According to r2SCAN+rVV10, a short-circuited metal-insulator-metal stack (metal: Pt(111), insulator: wurtzite Al0.67Sc0.33N(0001)) (8 cation planes thick, ordered alloy with zigzag chains of the rarer cation, fcc Pt strained to fit the film, abrupt single-domain model, with Al in place of all the outermost cations at its top interface, polarized toward the top interface, at the interface that the polarization points away from) (remark: not checked against measurements) has a N_contacts/A for Al(film)–Pt(electrode) of 21.7 per nm², a minimum distance between Al in the film and Pt in the electrode of 3.02 Å and an average Al(film)–Pt(electrode) contact distance of 3.05 Å.